r2SCAN-D4//ωB97X-D3(BJ) run on dissociation of NbF₂Cl₃ into NbFCl₃ and F in the gas phase (remark: not checked against measurements) finished: bond dissociation energy D_0 = 5.00 eV
optB88-vdW on rev-vdW-DF2 geometries run on bare (110)-oriented tungsten surface, ordered monolayer of the sulfonic acid C10H5F17O3S (R-SO3H → RSO3* + ½ H2, R = 1H,1H,2H,2H-perfluorodecyl), molecules packed at 2.83 per nm², 1 to a cell (remark: not checked against measurements; noisy by about 0.05 eV) finished: work function of the bare surface = 5.08 eV
DFT (PBEsol) run on a-SiO₂ (4.1 OH/nm²), band of the Si-O stretch of O bonded to Hf and Si (mixed with the Si-O stretch of OH bonded to Si; motion of the slab's own bonds; one mode per cell) at the reacting site before the step O-H* + O-Hf(C5H5)(NMe2)2* → (O)2Hf(C5H5)(NMe2)* + HNMe2 (earlier: HfCp(NMe2)3 binds at O-H and loses NMe2 as HNMe2), in-plane cell area of 1.5 nm² (remark: not checked against measurements; one small patch, and a learned potential made the glass; rough, from few k-points) finished: total in-plane IR intensity per cell (both components added) = 280 km/mol
r2SCAN+rVV10 run on Au adatom on Pd(111) (remark: this method missed its lab check on metal adatoms; the slab's magnetism may be an artefact) finished: energy of adsorption from the free atom (negative for stable adsorption) = -3.272 eV
harmonic transition-state theory on RPBE//rev-vdW-DF2 run on CH₂CO(ads) → CH₂C(ads) + O(ads) on the Ru(101̄5) surface finished: decadic logarithm of the forward rate coefficient in s⁻¹ at 200 °C = 8.8, decadic logarithm of the forward rate coefficient in s⁻¹ at 300 °C = 9.5, decadic logarithm of the forward rate coefficient in s⁻¹ at 400 °C = 10.1, 300 °C reverse rate constant per site at unit coverages, log10(k/s⁻¹) = -1.4, log10 of the reactive sticking probability at 300 °C = 0.0
ωB97X-D3(BJ) run on gaseous S(OH)(OEt), name: ethoxo(hydroxo)sulfur finished: ZPVE = 2.359 eV
r2SCAN meta-GGA run on amorphous InGaZnO₄ (a-InGaZnO₄), Ga atom (bonded to 4 O; 3.96 Å from the defect) at an O vacancy holding one H (charge -1; as H on metal; the missing O was bonded to 1 In and 3 Zn; nearest metals Zn at 1.7 Å, Zn at 1.9 Å, Zn at 2.6 Å, In at 3.1 Å and Ga at 3.3 Å) (remark: not checked against measurements; a learned potential made the glass; metals trap two of the electrons, and in HSE06 such forms are almost never as stable as charge +1; without the cell's charged background, about 0.2 eV higher per unit of positive charge; with the core hole its sign may differ) finished: initial-state contribution to the Ga 1s binding energy shift from the average over Ga atoms in the defect-free film = -0.30 eV, initial-state contribution to the Ga 1s binding energy shift, referenced to the same atom with no defect present = 0.26 eV
RPBE-D3//r2SCAN+rVV10 run on EtSH adsorbed on bare Si(100), with buckled dimers (p(2×2)), coverage 0.85 per nm², reacted: split into C2H5S (on Si) and H (on Si), 1 S-H bond opened (remark: the same calculation in r2SCAN+rVV10 missed its lab check; other products may be lower) finished: energy change on reactive adsorption of the gas-phase molecule (negative if exothermic) = -2.39 eV
r2SCAN+rVV10 run on polar orthorhombic (Pca21) Hf0.5Zr0.5O2 with Si on 9.38% of the cation sites, stress-free, one quasi-random Zr15Hf14Si3O64 cell, single domain, axis 1 the long one and 3 along the polarization as counted from fluorite (remark: not checked against measurements; functionals disagree widely) finished: e33 piezoelectric coefficient = -3.33 C/m²
optB88-vdW//rev-vdW-DF2 run on the reaction Ti(CH3)Cl2* → TiCl2* + CH3* on Si-terminated C54-TiSi2(111) (remark: the same calculation in rev-vdW-DF2 missed its lab check; a pose that displaces a surface atom is lower; the top lies below the separated reactants or products) finished: intrinsic activation energy of the surface step, from the adsorbed reactant = -0.06 eV
B2GP-PLYP-D3(BJ)//ωB97X-D3(BJ) run on the gas-phase dissociative electron attachment e⁻ + AsH2(OMe) → AsH(OMe)⁻ + H (remark: not checked against measurements) finished: minimum energy thermochemically required for the reaction at 0 K = 1.93 eV
scalar-relativistic LDA run on isolated neutral Ni–Bi atom pair, lowest electronic state found, head-on collision, vs. center-of-mass energy (remark: not checked against measurements) finished: minimum internuclear distance at a collision energy of 1000 eV = 0.670 Å, minimum internuclear distance at a collision energy of 3000 eV = 0.4924 Å
ωB97M-V//ωB97X-D3(BJ) run on gaseous SiH2(nBu), name: butyldihydridosilicon finished: adiabatic EA = 1.32 eV
ωB97M-V//ωB97X-D3(BJ) run on gaseous HfCl2(OH)⁻, anion of: dichloro(hydroxo)hafnium finished: 2S+1 (ground state) = 1
r2SCAN meta-GGA run on interstitial N at the Σ7 (321)[-111] symmetric tilt grain boundary in CsCl-type RuAl, one solute atom per 1.00 nm² (remark: not checked against measurements) finished: segregation energy for the energetically preferred site, interstitial solute in bulk RuAl as reference (negative = stable segregation) = -0.70 eV
r2SCAN + T-matrix and Boltzmann transport run on beta-silicon nitride, Er substituting for Si (Er_{Si}), q = -1, defect density 1×10²⁰ cm⁻³, without phonon-carrier scattering, orientational average (remark: this method missed its lab check on dopants that give free carriers; the defect's scattering is probably a little low; this method makes the pure crystal's conductivity far too high) finished: lattice thermal conductivity at room temperature with a boundary scattering length of 20 nm = 15.7 W/mK, lattice thermal conductivity at room temperature with a boundary scattering length of 100 nm = 25.9 W/mK, lattice thermal conductivity at room temperature with a boundary scattering length of 1000 nm = 34.4 W/mK
scalar-relativistic r2SCAN run on an isolated pair of neutral Na and Sb atoms, lowest electronic state found, spin-unrestricted finished: expectation value of the S² operator with the atoms 1.8 Å apart = 2.01, expectation value of the S² operator with the atoms 2 Å apart = 2.01, expectation value of the S² operator with the atoms 2.2 Å apart = 2.01, expectation value of the S² operator with the atoms 2.4 Å apart = 2.01, expectation value of the S² operator with the atoms 2.6 Å apart = 2.02
rev-vdW-DF2 on r2SCAN+rVV10 geometries run on porous organosilicate glass (SiCOH) with a CH3:Si ratio of 2:3 (Si₂₇C₁₈O₄₅H₅₄ model), one CH4 molecule, at one cell's lowest site, centred 2.9 Å from the nearest atom of the undisturbed glass, closest contacts H to H 2.53 Å and H to H 2.57 Å (remark: not checked against measurements; the glass is a bond-switching model) finished: E_sol (vs. free gas, < 0 if bound) = -0.26 eV
r2SCAN+rVV10 run on Pca21-phase HfO₂ in which Ce fills adjacent cation planes normal to b in turn, on 12.5% of the cation sites, zero stress, Hf₂₈Ce₄O₆₄ supercell, single domain, axis 1 ∥ long axis, axis 3 ∥ P (fluorite reference) finished: clamped-ion term e33^(0) = 0.61 C/m², ion-relaxation contribution to e33 = -2.42 C/m², C33 (clamped-ion) = 437 GPa
rev-vdW-DF2 run on the reaction C2H4* → CH2CH* + H* on Si-terminated MnP-type RhSi(011) (axes b < a < c) finished: C-H bond length in the transition state (breaking bond) = 1.69 Å, magnitude of the TS imaginary frequency with the slab atoms held fixed = 799 cm^-1, Bader charge on the adsorbate in the transition state (net) = -1.24 e, zero-point energy correction to the forward activation energy = -0.16 eV
ωB97M-V/SMD//B3LYP-D4 run on the aqueous cleavage of the Si-N bond of Si(OH)3-NHSiH3 (a cluster model of silicon nitride) by water (helped by H3PO4), 3 further explicit waters, etchant at 1 mol/L, associative path (remark: this method missed its lab check; ωB97M-V's Si-N barriers are far below those from measured etch rates) finished: activation free energy at 25 °C (largest rise from the reactants or any earlier minimum) = 40.7 kJ/mol, log10 k (Eyring, per bond, k in s⁻¹, 25 °C, 1 M etchant) = 5.7, dilute-limit log k at 25 °C (k = second-order Eyring rate constant per bond in M⁻¹ s⁻¹) = 5.7
rev-vdW-DF2 run on H_ad on Mo₃Si(110) (Si termination), 1.5 H atoms per nm², energetically preferred site finished: frequency ν of the softest of the three localized H modes with the host held fixed = 466 cm^-1, H local vibrational mode (LVM) frequency, middle of three, host frozen = 483 cm^-1, highest of three vibrational eigenfrequencies with only the H atom free to move = 1749 cm^-1
r2SCAN meta-GGA run on amorphous In-Ga-O with In:Ga = 1:1, O atom (bonded to 2 In and 1 Ga at 1.86 to 2.07 Å), pristine, quenched model 2 (remark: such values missed their lab check; a learned potential made the glass) finished: electric quadrupole coupling constant C_Q of the O-17 nucleus = 5.44 MHz, electric field gradient asymmetry parameter = 0.23
PBE0-D3(BJ)//ωB97X-D3(BJ) run on the gas-phase dissociative ionization e⁻ + RuI2(CO)2 → RuI(CO)2⁺ + I + 2 e⁻ (remark: not checked against measurements) finished: minimum energy thermochemically required for the reaction at 0 K = 10.54 eV
ωB97M-V//ωB97X-D3(BJ) run on gaseous CuCl(N2), name: chloro(dinitrogen)copper finished: Cl 3p weight in the hole orbital created by vertical ionization = 71 %, Cu 3d weight in the hole orbital created by vertical ionization = 26 %, rms radius of the hole orbital for vertical ionization = 1.5 Å
a collision-limit estimate on PBE0-D3(BJ) run on the gas-phase reaction SnCl3(acac) → SnCl3 + acac, acac: acetylacetonato (remark: not checked against measurements) finished: log10 k∞ (s⁻¹), upper bound, 200 °C = -11.6, log10 k∞ (s⁻¹), upper bound, 300 °C = -6.0, log10 k∞ (s⁻¹), upper bound, 400 °C = -2.1
r2SCAN on PBEsol geometries run on ditantalum nitride (Ta₂N) (space group #164), randomly placed W atoms on Ta sites, 5% of Ta sites, equivalent to 3.0 per 100 total lattice sites finished: Fermi-level DOS per atom = 0.38 states/(eV atom)
optB88-vdW//rev-vdW-DF2 run on MoNCl₂_ads + H_ads → MoNCl_ads + HCl_ads on Mo₂N(001) (β phase, Mo/N-terminated) (remark: this method puts whole depositions too far uphill) finished: reaction energy E_rxn, non-interacting separate adsorbates = 1.75 eV
PBEsol (partly with r2SCAN force constants) + T-matrix and Boltzmann transport run on wurtzite aluminum nitride, vanadium substituting for Al, direction-averaged, defect charge +2, carrier-phonon scattering not included (remark: the same calculation in r2SCAN missed its lab check on dopants that give free carriers; the defect's scattering is probably a little low) finished: phononic thermal conductivity at room temperature with 1 × 10¹⁷ defects per cubic centimeter = 312 W/mK, κL at room temperature with 1 × 10¹⁸ defects/cm³ = 310 W/mK, κph (T = 300 K, n_def = 1 × 10¹⁹ cm⁻³) = 289 W/mK, κph (T = 300 K, N_def = 1 × 10²⁰ cm⁻³) = 193 W/mK, κL at room temperature with 1 × 10²¹ defects/cm³ = 76.6 W/mK
r2SCAN-D4//ωB97X-D3(BJ) run on gaseous Ru(N2)⁻, doublet, anion of: (dinitrogen)ruthenium finished: ΔEel(doublet → quartet) = 0.29 eV
r2SCAN + spin-orbit coupling + Boltzmann transport with a constant relaxation time run on Sc3RhC4 (space group Immm), r2SCAN structure, axes a < b < c (remark: the same calculation in r2SCAN missed its lab check on Hall coefficients for a constant mean free path; the lattice has imaginary phonons at 295 K in one or more functionals; a component's sign depends on the scattering that is assumed; so anisotropic that a polycrystal's value can lie far from the mean) finished: ordinary RH (B ∥ a, B → 0, 295 K) = 0.419 ×10⁻¹⁰ m³/C, ordinary low-field Hall coefficient RH for B ∥ b at 295 K (negative for electrons) = 5.04 ×10⁻¹⁰ m³/C, weak-field ordinary Hall constant at 295 K for a c-axis field (positive if hole-like) = 3.26 ×10⁻¹⁰ m³/C, directional mean of the ordinary Hall coefficient for ωcτ ≪ 1 at 295 K (RH < 0 for electrons) = 2.91 ×10⁻¹⁰ m³/C
LAK on r2SCAN geometries run on non-crystalline In–Ga–Zn oxide with [In]:[Ga]:[Zn] = 1:3:6, O atom (neighbours Zn at 2.07 Å (which has 4 O), In at 2.10 Å (5 O), Zn at 2.11 Å (5 O), In at 2.12 Å (4 O); 2.76 Å from the defect) at an O vacancy (charge +1; the missing O was bonded to 3 In and 1 Zn; nearest metals In at 2.3 Å, Zn at 2.5 Å, In at 2.5 Å, In at 2.6 Å and In at 3.0 Å) (remark: a learned potential made the glass; it may ionize in a larger cell; this form is never the stable one in HSE06) finished: local s spin magnetization inside the PAW sphere = 0.009 electrons, np↑ − np↓ within the atomic PAW sphere = 0.067 electrons